DFT results

With r²SCAN, we obtain for a neutral C vacancy (next to 2 C) in GeSi8C3 (Pmm2) (48-atom cell) a mean outward relaxation of the nearest neighbours around the defect of 0.530 Å and a maximum change in position of a host atom of 0.532 Å.

With GGA-PBEsol, we obtain for Mn(Cr)^{×} (next to 4 Cr and 4 Mn) in TiCr2Mn (#216) (32-atom host supercell) a mean outward relaxation of the nearest neighbours around the defect of -0.006 Å and a maximum change in position of a host atom of 0.015 Å.

Calculations on Ag(Au)^{×} (10-fold site) in Au7Ag2In2 (#12) (33-atom host supercell) with r²SCAN yield a mean outward relaxation of the nearest neighbours around the defect of -0.003 Å and a maximum change in position of a host atom of 0.053 Å.

Calculations on a neutral Rh vacancy (site 2 of 2) in IrRh2Zn (I-4m2) (32-atom cell) with r²SCAN yield a mean outward relaxation of the nearest neighbours around the defect of -0.027 Å and a maximum change in position of a host atom of 0.086 Å.

With r²SCAN, we obtain for C(N)^{×} in Zr2Nb2CN (#99) (24-atom host supercell) a mean outward relaxation of the nearest neighbours around the defect of -0.021 Å and a maximum change in position of a host atom of 0.072 Å.

With r²SCAN, we obtain for a neutral Zn-on-Au antisite in Nb4AuZnC2 (P-6m2) (32-atom cell) a mean outward relaxation of the nearest neighbours around the defect of -0.004 Å and a maximum change in position of a host atom of 0.023 Å.

With r²SCAN, we obtain for V(Ti)^{×} (16-fold site) in Ti6Al7 (#166) (52-atom host supercell) a mean outward relaxation of the nearest neighbours around the defect of 0.021 Å and a maximum change in position of a host atom of 0.117 Å.

With r²SCAN, we obtain for Ta(Ru)^{×} in TaRu2Pt (#123) (32-atom host supercell) a mean outward relaxation of the nearest neighbours around the defect of 0.038 Å and a maximum change in position of a host atom of 0.134 Å.

With GGA-PBEsol, we obtain for S(Se)^{×} in ordered PbS0.75Se0.25 (#42) (32-atom host supercell) a mean outward relaxation of the nearest neighbours around the defect of -0.051 Å and a maximum change in position of a host atom of 0.056 Å.

With HSE, we obtain for a neutral F vacancy (site 2 of 3) in KFeAgF6 (C2) (27-atom cell) a mean outward relaxation of the nearest neighbours around the defect of 0.239 Å and a maximum change in position of a host atom of 0.716 Å.

With r²SCAN, we obtain for V(Al)^{×} (next to 12 Al) in NiAl7 (#225) (64-atom host supercell) a mean outward relaxation of the nearest neighbours around the defect of -0.020 Å and a maximum change in position of a host atom of 0.057 Å.

Calculations on Ir(Cu)^{×} in Ti2MnIr2CuGa2 (#115) (32-atom host supercell) with r²SCAN yield a mean outward relaxation of the nearest neighbours around the defect of 0.020 Å and a maximum change in position of a host atom of 0.033 Å.

Calculations on V(Bi)^{×} (site 2 of 2) in ZnBi2MnO6 (#146) (30-atom host supercell) with HSE yield a mean outward relaxation of the nearest neighbours around the defect of 0.109 Å and a maximum change in position of a host atom of 0.450 Å.

With r²SCAN, we obtain for Ca(Ir)^{×} in BaCaIr2N2 (#115) (24-atom host supercell) a mean outward relaxation of the nearest neighbours around the defect of 0.100 Å and a maximum change in position of a host atom of 0.350 Å.

Calculations on a neutral Pt vacancy in Rh3Pt (Pm-3m) (32-atom cell) with r²SCAN yield a mean outward relaxation of the nearest neighbours around the defect of -0.040 Å and a maximum change in position of a host atom of 0.040 Å.

Calculations on a neutral Ga vacancy in V3GaC2 (P63/mmc) (48-atom cell) with r²SCAN yield a mean outward relaxation of the nearest neighbours around the defect of -0.004 Å and a maximum change in position of a host atom of 0.059 Å.